Computed values

We ran HSE06@PBE on Ruddlesden-Popper Sr2HfO4 (P = 4 GPa) and found that its calculated bandgap energy is 5.53 eV.

When tetragonal LaMn2Ge2 (I4/mmm) (-1.5% equibiaxial strain in (001)) is calculated with LDA, the calculated bandgap energy is 0.00 eV.